- bare TiN(100), surface Ti atom (bonded to 5 N, and to N of the adsorbate; 0.1 Å above the adsorbate-free surface's top heavy atom) beside intact adsorbed pyridine, coverage 0.86 per nm²: PBEsol ΔSCF on r2SCAN+rVV10 geometries (remark: its lab check passed, but had no case like this) Ti 2p3/2 core-level shift with respect to the substrate line 0.29 eV
- clean anatase-TiO2(101) slab, surface Ti atom (bonded to 5 O, and to Cl of the adsorbate; 0.7 Å below the adsorbate-free surface's top heavy atom; one of 3 alike) beside the adsorbed product of the step HfCl4 → HfCl3* + Cl*, coverage 0.86 per nm²: HSE06 ΔSCF on r2SCAN+rVV10 geometries (remark: its lab check passed, but had no case like this; the product may have lower forms; less sure, as electrons probably drifted into a level that the hole pulls down; less sure for a transition metal in a compound) Ti 2p3/2 core-level shift with respect to the substrate line 0.02 eV
- bare C54-TiSi2(001), surface Ti atom (bonded to H and 8 Si; level with the adsorbate-free surface's top heavy atom) beside reacted SiHMe3 (split into C3H9Si (on Si and Ti) and H (on Si and Ti)), coverage 0.64 per nm²: PBEsol ΔSCF on r2SCAN+rVV10 geometries (remark: its lab check passed, but had no case like this; the thin slab distorts; the surface is metastable, as it has a lower form; other products may be lower) Ti 2p3/2 core-level shift with respect to the substrate line 0.45 eV